According to optB88-vdW//rev-vdW-DF2, the reaction NiCp2* → Ni(cyclo[CCHCHCHCH])(Cp)* + H* on Ni/Si-terminated NiSi(111) precovered with 1.9 (Cp) per nm² (1.54 nm² cell) (remark: the same calculation in rev-vdW-DF2 missed its lab check on clean surfaces' barriers; any barrier to entering the layer is left out) has a transition-state energy referenced to the vapor-phase reactant of -0.61 eV. According to collision-limit rate theory on ωB97M-V//ωB97X-D3(BJ), the gas-phase ligand-exchange reaction CuI + Si2H6 → CuH + SiH3SiH2I (remark: not checked against measurements; no saddle was found, and the real rate may be far lower) has a log10 of an upper limit on the reaction probability per collision at 100 °C in the high-pressure limit of -11.5, a log10 of an upper limit on the reaction probability per collision at 200 °C in the high-pressure limit of -9.0, a log10 of an upper limit on the reaction probability per collision at 300 °C in the high-pressure limit of -7.4 and a log10 of an upper limit on the reaction probability per collision at 400 °C in the high-pressure limit of -6.3. At the HISS level, interstitial O in amorphous In-Ga-Zn oxide (In:Ga:Zn = 3:1:1) (at a site where it rests at charge 0 as a peroxide ion, with O bonded to In at 2.11 Å, In at 2.11 Å, and O bonded to Zn at 2.06 Å, In at 2.15 Å) (remark: a learned potential made the glass; not checked against measurements, and a related check on crystals missed; a single hole may be bound too weakly; one site in one model; a lower form of another sort isn't counted) shows an acceptor level (0/-1) below E_c of 0.15 eV, a double acceptor level (-1/-2) below E_c of 2.20 eV, an acceptor level (0/-1) above E_v of 2.97 eV and a double acceptor level (-1/-2) above E_v of 0.92 eV. According to ωB97M-V//ωB97X-D3(BJ), the gas-phase ion-pair formation e⁻ + AlH(OH) → AlH⁺ + OH⁻ + e⁻ (remark: not checked against measurements) has a thermochemical onset at 0 K of 10.36 eV. At the r2SCAN level, an O vacancy near the interface of amorphous Al2O3 on amorphous InGaZn4O7 (2.1 Å into the amorphous Al2O3 from interface 2, total charge +2, reaction: H in the O vacancy + H on a nearby anion → the vacancy + H2) (remark: one path at one site in one model; the products have a lower arrangement; only H's modes are counted; not checked against measurements) shows a change in forward barrier height due to zero-point energy, for hydrogen of -0.124 eV, a change in forward barrier height due to zero-point energy, deuterated of -0.088 eV, a ΔE_ZPE,rev (H) of -0.035 eV, a ΔZPE‡_rev (D) of -0.025 eV, a reaction ZPE change, products minus reactants, with ¹H of -0.089 eV and a zero-point energy contribution to ΔE of reaction, with deuterium of -0.063 eV. According to rev-vdW-DF2 on r2SCAN+rVV10 geometries, the reaction Si-N + H2O → Si-OH + H-N of one molecule with one Si-N bond in non-crystalline Si4O5N2 (at one 1.75 Å bond picked for a low transition state, with the attacked Si bonded to 2 O and 2 N, and the leaving N to 3 Si at angles of 115° and 129° to the bond) (remark: not checked against measurements; a learned potential made the glass) has a ΔE(free molecule + empty glass → pre-reaction complex) of -0.58 eV. According to LDA on r2SCAN+rVV10 geometries, a freestanding (-111)-oriented monoclinic HfO2 (P21/c) thin film with a thickness of 6 cation layers (bare, doped with 1 Ca for Hf and 1 O vacancy per 44 Å² cell, dopants in the outermost cation layer) (remark: the same calculation in r2SCAN+rVV10 missed its lab check) has a segregation energy from the film's middle (negative if favorable) of -2.286 eV per Ca. According to ωB97M-V/C-PCM//B3LYP-D4, the aqueous B(OH)F-OSi(OH)3 + H2O reaction (B-O cleavage, borosilicate glass cluster model) (3 further explicit waters, in pure water, associative path) (remark: this method missed its lab check; the change with temperature is unreliable) has a log10 of the pseudo-first-order Eyring rate constant per bond in s⁻¹ at 80 °C in pure water of 6.9 and a log10 of the pseudo-first-order Eyring rate constant per bond in s⁻¹ at 160 °C in pure water of 6.4. At the r2SCAN+rVV10 level, monoclinic (P21/c) HfO2 with Zr on 25% of the cation sites, with the dopants filling adjacent cation planes in turn, normal to the polar phase's c axis (stress-free, Hf24Zr8O64 cell) shows a mean Zr charge state from Bader partitioning, positive for electron loss of 2.69 e, a mean Hf charge state from Bader partitioning, positive for electron loss of 2.72 e and a mean O charge state from Bader partitioning, positive for electron loss of -1.36 e. At the RPBE at r2SCAN's lattice level, a substitutional C impurity at the Al site in α-Al2O3 in R-3c (charge +1, C3 symmetry, local vibrational mode: the 2nd highest of 2, mostly of atoms other than the defect's C) (remark: its lab check passed, but had no case like this) shows a wave number within the harmonic approximation of 1024 cm⁻¹. At the RPBE ΔSCF on r2SCAN+rVV10 geometries level, a Hf atom (bonded to O and 11 C) of gaseous methoxo(methyl)bis(methylcyclopentadienyl)hafnium (Hf(MeCp)2Me(OMe)) (isolated molecule) (remark: its lab check passed, but lacked some of these elements; less sure for a transition metal in a compound) shows a XPS chemical shift of Hf 4f7/2 vs. Hf bonded to 4 Cl in HfCl4(g) of -3.30 eV. At the a mean-field microkinetic model on rev-vdW-DF2 (worse than guessing on published processes) level, thermal ALD of Rh on Rh(211) from Rh(C2H4)2Cp, then NH3 (doses: 10 Pa for 2 s then 100 Pa for 10 s, with 5 s purges) (remark: this model missed its lab check; every site acts as a step edge in the model; the precursor already loosens a ligand as it lands; the model has no sink for the precursor's carbon, so any that stays limits growth; self-limited growth) shows a net Rh growth per cycle at 400 °C of 1.7 atoms/nm². According to r2SCAN, an O atom (bonded to 1 In, 1 Ga and 2 Zn; 3.05 Å from the defect) at interstitial H (charge +1; as a hydroxyl; nearest metals Zn at 2.5 Å, Zn at 2.5 Å, Zn at 2.5 Å, In at 2.6 Å and In at 2.7 Å) in amorphous indium gallium zinc oxide with an atomic ratio of In:Ga:Zn = 2:1:2 (remark: not checked against measurements; a learned potential made the glass; the structure isn't a minimum in HSE06; without the cell's charged background, about 0.2 eV higher per unit of positive charge; with the core hole its sign may differ) has an initial-state O 1s core-level shift (CLS) from the mean O binding energy in the defect-free film of 0.50 eV and an O 1s BE shift (initial state only, same atom, defective minus pristine) of 0.14 eV. According to RPBE, the asymmetric 48.9° grain boundary (1 -4 0)/(-10 -2 7) (Σ51) in L12 Al3Lu (remark: not checked against measurements) has a specific grain boundary energy of 0.82 J/m2. At the LAK on r2SCAN geometries level, an O atom (bonded to 1 In and 2 Ga; 1.98 Å from the defect) at interstitial H (charge -1; as a hydroxyl; nearest metals In at 2.6 Å, In at 2.7 Å, Ga at 2.8 Å, In at 2.8 Å and In at 3.0 Å) in melt-quenched amorphous InGaZnO4 (quench rate 270 K/ps) (remark: such values missed their lab check; a learned potential made the glass; metals trap two of the electrons, and in HSE06 such forms are almost never as stable as charge +1; includes a lasting rearrangement of the glass; the sign means little, as η is near 1) shows a ¹⁷O C_Q of -3.78 MHz. At the B3LYP-D4/C-PCM with no outer waters level, aqueous [Co(H3SiO4)(H2O)5]⁺ (octahedral, quartet, ligand bound by 1 O, protonated at O ×3; ligand, in any protonation state: silicate) shows a bond length r(O-H) at the H bearing the most positive charge of 0.971 Å, a ZPE of 448.2 kJ/mol and a ligancy of Co of 6. At the ωB97X-D3(BJ) level, gaseous PbS2⁻ (doublet, anion of: lead disulfide) shows a harmonic wavenumber of normal mode 1 of 3 in order of increasing frequency of 102 cm⁻¹, a harmonic wavenumber of normal mode 2 of 3 in order of increasing frequency of 346 cm⁻¹ and a harmonic wavenumber of normal mode 3 of 3 in order of increasing frequency of 363 cm⁻¹. According to r2SCAN+rVV10, the reaction P-O + H2O → P-OH + H-O of one molecule with one P-O bond in borophosphosilicate glass with three B and two P to 14 Si (modelled as Si28B6P4O75) (at one 1.57 Å bond picked for a low transition state, with the attacked P bonded to 4 O, and the leaving O to 1 P and 1 Si at an angle of 128° to the bond, at the transition state) (remark: the glass is a bond-switching model; the highest of 2 saddles; the H passes by way of another atom; a higher saddle may lie on the way) has a net Bader charge of the phosphorus atom under attack of 3.72 e, a Bader charge on the leaving O atom of -1.59 e, a q_Bader(O of the molecule) of -1.32 e and a QTAIM charge of the transferred H atom of 0.64 e. According to r2SCAN+rVV10, a 3-atom Au cluster on Co(0001) (unreacted with the surface) (remark: this method missed its lab check) has an energy of the heaped or upright form less the flat-lying form of 1.17 eV. At the PBEsol + Boltzmann transport with a constant relaxation time level, h-ZrRuP (r2SCAN structure) (remark: the same calculation in r2SCAN missed its lab check on Hall coefficients for a constant mean free path; a component's sign depends on the scattering that is assumed; so anisotropic that a polycrystal's value can lie far from the mean) shows a normal Hall coefficient at 295 K (low field along a, negative for n-type conduction) of 0.253 ×10⁻¹⁰ m³/C, an ordinary weak-field Hall coefficient at 295 K with the field along the c axis (negative for electron-like carriers) of 19.3 ×10⁻¹⁰ m³/C and a directionally averaged low-field Hall coefficient R_0 at T = 295 K of 6.59 ×10⁻¹⁰ m³/C. According to optB88-vdW//rev-vdW-DF2, Al(CH3)/Ir(211) (1.09 nm² cell) (remark: not checked against measurements) has an average formation energy per adsorbate at a coverage of 9.1 nm⁻², relative to bulk Al and gas-phase CH4 and H2 of -1.73 eV and an average formation energy per adsorbate at a coverage of 11.0 nm⁻², relative to bulk Al and gas-phase CH4 and H2 of -1.38 eV. According to B2GP-PLYP-D3(BJ)//ωB97X-D3(BJ), the dissociative (e,2e) ionization of gas-phase Mo(C6H6) to Mo⁺ and neutral C6H6 (remark: not checked against measurements) has a thermochemical onset at 0 K of 8.52 eV. According to HSE06 ΔSCF on r2SCAN+rVV10 geometries, an Al atom (in C2H6Al; bonded to 2 C, and to 2 O of the surface) of the adsorbed product of the step O-H* + AlMe3 → O-AlMe2* + CH4 on Ta2O5 (amorphous, 4.7 surface OH per nm²) (coverage 0.79 per nm²) (remark: not checked against measurements; one small patch, and a learned potential made the glass; the surface is metastable, as it has a lower form; the product may have lower forms) has an Al 2p3/2 binding energy shift relative to Al bonded to 3 C in gas-phase trimethylaluminum of -2.16 eV. At the rev-vdW-DF2 with spin-orbit coupling level, a 4-layer stack of WS2 in AbA BcB CbC BcB stacking (sites lettered from the bottom, anions in capitals) (remark: not checked against measurements) shows a mean on-site electrostatic potential of layer 2 with respect to that of layer 1 (layers labeled from the bottom) of -51.8 mV, a mean on-site electrostatic potential of layer 3 with respect to that of layer 2 (layers labeled from the bottom) of -1.0 mV and a mean on-site electrostatic potential of layer 4 with respect to that of layer 3 (layers labeled from the bottom) of -8.1 mV.